DFT results

Ir2ZnB2 (I4/mmm) by PBEsol with the coupling to phonons -> Sommerfeld coefficient γ 1.77 mJ/(mol K²)
intermetallic TiIn (P4/mmm) by PBEsol with the coupling to phonons -> Sommerfeld coefficient γ 4.53 mJ/(mol K²)